Simulation summary

compound, space group, system, method, phonon-limited in-plane resistivity ρ_ab at 300 K [uOhm cm], phonon resistivity ρ_ph parallel to c at T = 300 K [uOhm cm], electron-phonon coupling constant λ, electronic mean free path at T = 300 K [nm]
strontium platinum arsenide (SrPtAs), P63/mmc, -, DFT-PBEsol, 36.22, 383.3, 0.843, 2.901
Y2RuSi, P4/mmm, on the lattice of Y2RuAl, DFT-r2SCAN, 21.64, 13.78, 0.334, 8.888
barium magnesium germanide (BaMg2Ge2), I4/mmm, -, DFT-PBEsol, 60.05, 50.01, 0.333, 7.805
Pd-In compound PdIn2, I4/mcm, -, DFT-PBEsol, 10.82, 16.77, 0.494, 10.61
Nb-Cu compound Nb2Cu, P4/nmm, -, DFT-PBEsol, 22.45, 33.99, 0.615, 4.946
YTiPt, P4/nmm, -, DFT-r2SCAN, 42.51, 62.75, 0.494, 3.132
Ca-Ta-Ir-Al compound CaTaIr2Al, I-4m2, fixed CaZrIr2Al cell, DFT-r2SCAN, 48.69, 41.54, 0.505, 3.716
YPdAl5, P4/mmm, on the lattice of YNiAl5, DFT-PBEsol, 7.854, 17.32, 0.242, 17.03
Ba2SrCaAg, P4/mmm, -, DFT-r2SCAN, 41.99, 50.12, 0.200, 9.802
Rh-Pt-Zn compound RhPt2Zn, P4/mmm, -, DFT-r2SCAN, 9.045, 11.02, 0.331, 8.671
Zr-V-Ag compound ZrVAg, P4/nmm, -, DFT-r2SCAN, 40.08, 74.14, 0.745, 3.636
RuAl5, I4/mcm, on the lattice of CoAl5, DFT-PBEsol, 31.12, 34.89, 0.416, 5.684
Nb6CN5, R32, -, DFT-r2SCAN, 20.12, 32.66, 0.217, 8.315
zirconium niobium nitride (ZrNb5N6), P-6m2, -, DFT-r2SCAN, 26.14, 39.62, 0.231, 10.85
V3W2Al, P4/mmm, -, DFT-r2SCAN, 34.85, 55.16, 0.332, 5.026
Ti4SbN2S, P-6m2, fixed Ti4AsN2S cell, DFT-r2SCAN, 17.84, 28.24, 0.276, 8.852